Simulation summary

Within r²SCAN+rVV10, the reaction Hf(NEtMe)4 → HfC12H32N4(H)* (in which the surface's O-H bond parts, with what it took from the surface in brackets; Hf(NEtMe)4 = tetrakis(ethylmethylamido)hafnium) at a full inhibitor layer of (dimethylamino)trimethylsilane (bound by SiMe3(NMe2) + H* → SiC3H9* + C2H7N; 2.5 per nm²) on amorphous HfO$_2$ with 6.7 OH/nm² (cell footprint 1.19 nm²) (remark: an unconfirmed saddle; one patch of a glass that a learned potential made) is found to have a Bader charge of the reacting O atom at the transition state of -1.31 e, a Bader charge of the reacting H atom at the transition state of 0.57 e, a Bader charge of the reacting Hf atom at the transition state of 2.40 e and a Bader charge of the reacting N atom at the transition state of -1.22 e. Within r²SCAN+rVV10, the reaction [C5H13O2Si]* + Ru(tmm)(CO)3 → [C5H13O2Si]Ru(tmm)(CO)2* + CO (Ru(tmm)(CO)3 = tricarbonyl(trimethylenemethane)ruthenium) at a full inhibitor layer of trimethoxy(propyl)silane (bound by Si(nPr)(OMe)3 + H* → SiC5H13O2* + CH4O; 2.0 per nm²) on native oxide of tungsten, modeled as amorphous WO$_3$ with 4.1 OH per nm² (cell footprint 1.46 nm²) (remark: an unconfirmed saddle; one patch of a glass that a learned potential made) is found to have a Bader charge of the reacting O atom at the transition state of -1.39 e, a Bader charge of the reacting Ru atom at the transition state of 0.90 e and a Bader charge of the reacting C atom at the transition state of 1.15 e. The reaction [C4H9O3P]H* + MoOCl4 → [C4H9O3P]MoOCl3* + HCl at a full inhibitor layer of butylphosphonic acid (bound by BuPO3H2 + OH* → PC4H10O3* + H2O; 5.4 per nm²), less one molecule per cell, on amorphous Al$_2$O$_3$ with 7.2 OH/nm² (cell footprint 1.11 nm²) was studied in r²SCAN+rVV10 (remark: one patch of a glass that a learned potential made; the reference layer relaxed to a lower form; the slab has a lower form), where its Bader charge of the reacting O atom at the transition state equals -1.31 e, its Bader charge of the reacting H atom at the transition state equals 0.52 e, its Bader charge of the reacting Mo atom at the transition state equals 2.49 e and its Bader charge of the reacting Cl atom at the transition state equals -0.56 e. The etch step *Zr + *OH + HF(g) → *Zr-F + H2O(g) (HF turning OH into H2O; once the site has reacted with 1 HF) on clean m-ZrO$_2$(001) (simulation cell with a 1.07 nm² cross-section parallel to the surface) was studied in r²SCAN+rVV10 (remark: the surface is metastable, as it has a lower form), where its Bader charge of the reacting O atom at the transition state equals -1.31 e, its Bader charge of the reacting F atom at the transition state equals -0.74 e and its Bader charge of the reacting H atom at the transition state equals 0.68 e.